Compound	Symmetry	Functional	Bulk modulus [GPa]
trigonal F6 Ga1 Ni1 Tl1	P312	PET-OMat-S (machine-learned potential)	39